DFT results

HSE06 gives Hf₂Al [#139] a DOS near EF (about ±0.2 eV) of 0.307 states/eV per atom and an average electron speed at the Fermi level of 7.267 10⁵ m/s. LDA (VWN) gives NbCo₂B₂ [#139] a DOS near EF (about ±0.2 eV) of 0.642 states/eV per atom. PBEsol gives AgTlSe2 [R-3m] a DOS near EF (about ±0.2 eV) of 0.639 states/eV per atom and an average electron speed at the Fermi level of 5.580 10⁵ m/s. r²SCAN-L predicts that NbVC [#65] has a DOS near EF (about ±0.2 eV) of 0.635 states/eV per atom. PBEsol gives In₂GaTe₂Se [#164] (biaxial ε∥ = +3%, (112̄0) plane) (remark: doubtful) a DOS near EF (about ±0.2 eV) of 0.430 states/eV per atom. PBEsol gives W₃CuAl₂ [#10] (at the lattice parameters of Ti₃CuAl₂) a DOS near EF (about ±0.2 eV) of 0.635 states/eV per atom, a Drude ħω_p (rms average over x, y and z) of 5.187 eV and a product of resistivity and electron mean free path, averaged over directions of 10.12 10⁻¹⁶ Ω m². r2SCAN gives TaSi [#141] a DOS near EF (about ±0.2 eV) of 0.601 states/eV per atom, an average electron speed at the Fermi level of 5.404 10⁵ m/s, a Drude ħω_p (rms average over x, y and z) of 6.369 eV, an ab-plane unscreened plasma frequency of 6.427 eV, an intraband plasma frequency ωp (E ∥ c) of 6.251 eV and a product of resistivity and electron mean free path, averaged over directions of 8.254 10⁻¹⁶ Ω m². MS2 predicts that TiIr [#65] (biaxial ε∥ = -0.75%, (001) plane) has a DOS near EF (about ±0.2 eV) of 0.651 states/eV per atom and an average electron speed at the Fermi level of 3.680 10⁵ m/s. r2SCAN predicts that SrCdO₂ [#123] has a DOS near EF (about ±0.2 eV) of 0.076 states/eV per atom. r²SCAN-L gives CaInAuAl [#36] a DOS near EF (about ±0.2 eV) of 0.332 states/eV per atom. r2SCAN predicts that CaYCdAg [F-43m] has a DOS near EF (about ±0.2 eV) of 0.696 states/eV per atom, an average electron speed at the Fermi level of 5.280 10⁵ m/s, a Drude ħω_p (rms average over x, y and z) of 4.901 eV and a product of resistivity and electron mean free path, averaged over directions of 12.68 10⁻¹⁶ Ω m². HSE06 predicts that BaLaIn₂ [#123] has a DOS near EF (about ±0.2 eV) of 0.513 states/eV per atom, an average electron speed at the Fermi level of 5.508 10⁵ m/s, a G_Hill of 18.44 GPa, a modulus of elasticity (Hill average) of 46.85 GPa, a second-order elastic constant C11 of 44.02 GPa and a second-order elastic constant C12 of 28.79 GPa. r²SCAN+SOC predicts that RuAg₃ [#187] has a DOS near EF (about ±0.2 eV) of 0.513 states/eV per atom and a maximum on-site orbital magnetic moment (absolute value) of 0.031 μ_B. r2SCAN gives Sc₂GeSe [#166] a DOS near EF (about ±0.2 eV) of 0.158 states/eV per atom and an average electron speed at the Fermi level of 5.578 10⁵ m/s. HSE06 gives Y₂Ir₂Zn [#71] a DOS near EF (about ±0.2 eV) of 0.405 states/eV per atom. r²SCAN-L predicts that WPt₄Al₃ [#123] has a DOS near EF (about ±0.2 eV) of 0.560 states/eV per atom.